Simulation summary

* Ti$_2$ZrHfN$_4$ (No. 10): r2SCAN incompressibility 272 GPa
* Mo$_2$BaRb$_2$O$_8$ (No. 166): r2SCAN band gap pressure coefficient 0.5 meV/GPa, calculated hydrostatic deformation potential of the gap (dE_g/dlnV) -0.02 eV, calculated direct band gap deformation potential ∂E$_g$,dir/∂ln V -0.10 eV, bulk modulus B 37.4 GPa
* Cu$_2$SrBa$_2$ (No. 127): r2SCAN mean atoms-in-molecules (AIM) basin volume for Ba 34.7 Å^3, mean atoms-in-molecules (AIM) basin volume for Sr 35.7 Å^3, mean atoms-in-molecules (AIM) basin volume for Cu 36.1 Å^3
* ordered Hf$_{0.25}$Zr$_{0.75}$Ru (No. 166): r2SCAN modulus of rigidity (G) 93.6 GPa, Young's modulus E 242 GPa, Poisson's coefficient ν 0.29, mass density 10.3 g cm⁻³, bulk modulus B 196 GPa, universal anisotropy index A^U 0.44
* CuFeY$_2$C (No. 123): r2SCAN V$_{zz}$(Y) -18.1 ×10²¹ V/m², EFG asymmetry parameter η at the Y site 0.20, V$_{zz}$(Fe) -13.9 ×10²¹ V/m², EFG asymmetry parameter η at the Fe site 0.00, V$_{zz}$(Cu) -0.16 ×10²¹ V/m², EFG asymmetry parameter η at the Cu site 0.00
* Gd$_2$CI (No. 194): r2SCAN net spin moment 3.69 Bohr magnetons per atom
* ZrAg$_3$Br$_2$Cl$_6$ (No. 12): r2SCAN+rVV10 occupation n_4d per Ag atom 9.8, Ag 4d-band center vs. E$_F$ (occupied states) -2.59 eV, occupation n_4d per Zr atom 2.4, occupation n_4p per Br atom 5.4, Br 4p-band center vs. E$_F$ (occupied states) -2.18 eV, occupation n_3p per Cl atom 5.4
* Ba2CuWO6 (I4/mmm): r2SCAN V$_{zz}$(Ba) 0.46 ×10²¹ V/m², EFG asymmetry parameter η at the Ba site 0.00, abs(C$_Q$) for Ba 2.65 MHz, highest ν$_{NQR}$(Ba) 1.32 MHz, V$_{zz}$(Cu) -15.8 ×10²¹ V/m², EFG asymmetry parameter η at the Cu site 0.00
* GaCoMn$_2$C (No. 123): r2SCAN bulk resistivity times mean free path along the axis where the product is largest 14.8 ×10⁻¹⁶ Ω m², current spin polarization 11 %
* MnBaF$_6$ (No. 225): r2SCAN+U electron density-of-states effective mass 31 mₑ, conduction band effective density of states N$_c$ at 300 K 4.3e+21 cm⁻³, splitting between the lowest CB and the next like-spin CB 0.00 eV, hole effective mass m$_h$* 18 mₑ, m$_h$* (DOS) 35 mₑ, effective density of states in the valence band at 300 K 5.1e+21 cm⁻³
* CuHPO$_3$·2H$_2$O (No. 19): r2SCAN modulus of rigidity (G) 20.3 GPa, Young's modulus E 53.7 GPa, Poisson's coefficient ν 0.33, mass density 2.73 g cm⁻³, bulk modulus B 50.0 GPa, universal anisotropy index A^U 0.84
* CrNa$_4$SbO$_6$ (No. 5): r2SCAN+U K/G 1.49, longitudinal wave speed c$_L$ 6.62 km s⁻¹, transverse acoustic velocity 3.94 km s⁻¹, average sound velocity 4.36 km s⁻¹, Debye characteristic temperature 580 K, minimum phonon thermal conductivity 1.6 W/(m K)
* V$_3$Hf$_2$Ge$_4$ (No. 14): r2SCAN intraband plasma frequency 2.80 eV, rms band velocity at the Fermi level 3.02 ×10⁵ m/s, bulk resistivity × electron mean free path 19.9 ×10⁻¹⁶ Ω m², lowest free-carrier plasma energy 2.63 eV, largest principal plasma frequency 2.91 eV, ρλ along the most favorable axis 18.7 ×10⁻¹⁶ Ω m²
* SnO$_2$Se$_2$Cl$_8$ (No. 15): r2SCAN+rVV10 mean atoms-in-molecules (AIM) basin volume for Sn 11.8 Å^3, mean atoms-in-molecules (AIM) basin volume for O 16.4 Å^3, mean atoms-in-molecules (AIM) basin volume for Se 15.8 Å^3, mean atoms-in-molecules (AIM) basin volume for Cl 31.2 Å^3
* Ni2WSe4 (I-42m): r2SCAN+rVV10 Ni-projected spin moment magnitude from a calculation with spin-orbit coupling 0.66 Bohr magnetons
* HgGeF$_3$ (No. 2): r2SCAN+rVV10 electron density-of-states effective mass 0.77 mₑ, conduction band effective density of states N$_c$ at 300 K 1.7e+19 cm⁻³, energy separation to the next conduction band 0.83 eV, hole effective mass m$_h$* 0.24 mₑ, m$_h$* (DOS) 0.88 mₑ, effective density of states in the valence band at 300 K 2.1e+19 cm⁻³
* Ca4SbNTe (Cmcm): r2SCAN + SOC spin-orbit split-off energy 0.38 eV, VB spin splitting 0.00 meV, k-linear spin-splitting coefficient of the valence band 0.00 eV Å, conduction-band spin splitting 0.00 meV, conduction-band spin-splitting constant α 0.00 eV Å
* VTeSe$_4$ (No. 12): r2SCAN+rVV10 V local moment 1.52 Bohr magnetons
* Hf$_4$YN$_6$ (No. 63): r2SCAN bulk resistivity times mean free path along the axis where the product is largest 98.9 ×10⁻¹⁶ Ω m²
* ZrNa$_2$SiO$_5$ (No. 14): HSE06 calculated energy gap 5.74 eV
* Fr2CoO3 (Cmcm): r2SCAN+U formation energy per atom -1.31 eV atom⁻¹
* CsAuCl2 (P63/mmc): r2SCAN+rVV10 electron density-of-states effective mass 0.85 mₑ, conduction band effective density of states N$_c$ at 300 K 2e+19 cm⁻³, energy separation to the next conduction band 0.57 eV, hole effective mass m$_h$* 3.0 mₑ, m$_h$* (DOS) 7.0 mₑ, effective density of states in the valence band at 300 K 4.6e+20 cm⁻³
* As$_2$Se (No. 164): r2SCAN+rVV10 partial DOS of As 4s states at E$_F$ per eV and As atom 0.010, partial DOS of As 4p states at E$_F$ per eV and As atom 0.071, partial DOS of Se 4p states at E$_F$ per eV and Se atom 0.020
* CrNa$_5$Cl$_8$ (No. 65): r2SCAN+U+rVV10 V$_{zz}$(Cr) 1.32 ×10²¹ V/m², EFG asymmetry parameter η at the Cr site 0.04, abs(C$_Q$) for Cr 4.79 MHz, highest ν$_{NQR}$(Cr) 2.40 MHz
* InPtFeO$_6$ (No. 102): r2SCAN+U mean atoms-in-molecules (AIM) basin volume for Fe 7.7 Å^3, mean atoms-in-molecules (AIM) basin volume for Pt 11.4 Å^3, mean atoms-in-molecules (AIM) basin volume for In 11.3 Å^3, mean atoms-in-molecules (AIM) basin volume for O 12.1 Å^3
* CuCa$_2$Si$_2$ (No. 12): r2SCAN occupation n_3d per Cu atom 9.8, Cu 3d-band center vs. E$_F$ (occupied states) -3.15 eV, occupation n_3p per Si atom 3.7, Si 3p-band center vs. E$_F$ (occupied states) -2.26 eV
* Ga$_8$RuSc$_2$ (No. 123): r2SCAN shortest Ru–Ga distance 2.49 Å, d$_{NN}$(Ga–Ga) 2.78 Å, shortest Sc–Ga distance 2.88 Å
* Ca$_2$SrF$_7$ (No. 8): r2SCAN 44 component of the elastic stiffness tensor in Voigt notation 40.3 GPa, 55 component of the elastic stiffness tensor in Voigt notation 43.0 GPa, 66 component of the elastic stiffness tensor in Voigt notation 35.3 GPa, 15 component of the elastic stiffness tensor in Voigt notation 8.7 GPa, 25 component of the elastic stiffness tensor in Voigt notation -4.3 GPa, 35 component of the elastic stiffness tensor in Voigt notation 8.1 GPa
* Ir$_5$Ti$_4$Mg (No. 123): r2SCAN spectral position of the reflectivity minimum 480 nm, reflectivity at the bottom of the spectral dip 51 %
* ZrCuNS (No. 166): r2SCAN shifted to the HSE06 gap n$_o$(589 nm) 3.05, refractive index n in the crystallographic c direction at λ = 589 nm 3.21
* GaPd$_6$Sr$_2$Ge (No. 12): r2SCAN abs(C$_Q$) for Ga 55.1 MHz, highest ν$_{NQR}$(Ga) 27.6 MHz, V$_{zz}$(Ge) -12.7 ×10²¹ V/m², EFG asymmetry parameter η at the Ge site 0.11, abs(C$_Q$) for Ge 60.4 MHz, highest ν$_{NQR}$(Ge) 10.1 MHz
* Pd9Ga2Sb (P4/mmm): r2SCAN occupation n_4d per Pd atom 9.3, Pd 4d-band center vs. E$_F$ (occupied states) -2.71 eV, occupation n_4s per Ga atom 1.2, Ga 4s-band center vs. E$_F$ (occupied states) -6.30 eV, occupation n_4p per Ga atom 1.9, Ga 4p-band center vs. E$_F$ (occupied states) -3.76 eV